DFT results

r2SCAN meta-GGA run on LiYTe2 (space group No. 166) finished: density = 5.03 g/cm³, energy above competing phases = -28 meV/atom, cohesive energy = 4.10 eV/atom
r2SCAN meta-GGA run on SrLaAlO4 (space group No. 107) finished: density = 5.94 g/cm³, energy above competing phases = 5 meV/atom, cohesive energy = 6.40 eV/atom; vs expt.: SrLaAlO4 (tetragonal, I4/mmm): density 5.93 g/cm³
r2SCAN meta-GGA run on Ti2Sn2N (space group No. 194) finished: density = 6.87 g/cm³, cohesive energy = 4.98 eV/atom, states at Fermi level = 0.60 per eV per atom
r2SCAN+rVV10 run on LiAuF4 (space group No. 36) finished: density = 6.08 g/cm³, cohesive energy = 3.35 eV/atom
r2SCAN+rVV10 run on Sc5GeNb18S36 (space group P312) finished: density = 4.59 g/cm³, energy above competing phases = 0 meV/atom, cohesive energy = 5.84 eV/atom, states at Fermi level = 0.08 per eV per atom
r2SCAN+rVV10 run on NaPt3In5Ga (space group No. 164) finished: density = 9.17 g/cm³, energy above competing phases = 58 meV/atom, cohesive energy = 4.07 eV/atom, states at Fermi level = 0.42 per eV per atom
r2SCAN meta-GGA run on KZr30Ge6Si2N10Te4 (space group No. 10) finished: density = 6.42 g/cm³, energy above competing phases = 17 meV/atom, cohesive energy = 6.22 eV/atom, states at Fermi level = 0.38 per eV per atom
r2SCAN+U run on Y5W4Mo2O26 (space group No. 2) finished: density = 5.56 g/cm³, energy above competing phases = 63 meV/atom
r2SCAN meta-GGA run on ThMg7B16 (space group No. 191) finished: density = 3.87 g/cm³, energy above competing phases = 100 meV/atom, cohesive energy = 5.05 eV/atom, states at Fermi level = 0.20 per eV per atom
r2SCAN+rVV10 run on Cs4KAu4Br (space group P4/mmm) finished: density = 6.72 g/cm³, cohesive energy = 2.72 eV/atom
r2SCAN meta-GGA run on Li7Ti12CuB32Cl (space group No. 160) finished: density = 3.39 g/cm³, energy above competing phases = 27 meV/atom, cohesive energy = 5.98 eV/atom, states at Fermi level = 0.12 per eV per atom
r2SCAN meta-GGA run on MoOsIr3 (space group C2/m), no spin finished: density = 20.02 g/cm³, cohesive energy = 7.28 eV/atom, states at Fermi level = 0.609 per eV per atom
r2SCAN meta-GGA run on Sc2GaAs (space group No. 63) finished: density = 4.78 g/cm³, energy above competing phases = 8 meV/atom, cohesive energy = 4.57 eV/atom, states at Fermi level = 0.43 per eV per atom
r2SCAN meta-GGA run on SrLa3Al4O12 (space group No. 123) finished: density = 6.13 g/cm³, cohesive energy = 6.53 eV/atom, states at Fermi level = 0.419 per eV per atom
r2SCAN meta-GGA run on Ni8IrAl8Si2 (space group No. 166) finished: density = 6.68 g/cm³, energy above competing phases = 25 meV/atom, cohesive energy = 4.99 eV/atom, states at Fermi level = 0.27 per eV per atom
r2SCAN+U run on Nd3Cu2Hf(PO4)(SO4)3(TeO3)4 (space group P1) finished: density = 5.28 g/cm³, energy above competing phases = 28 meV/atom